Computed values

[rev-vdW-DF2] splitting of W(CH3)(CH)* into co-products W(CH3)* and CH* on the (110) face of tungsten: W-C distance in the transition state (breaking bond) = 4.16 Å, magnitude of the transition state's imaginary frequency (rigid slab) = 154 cm-1, net Bader charge on the adsorbate in the transition state = -0.93 e, zero-point correction to the forward barrier = 0.00 eV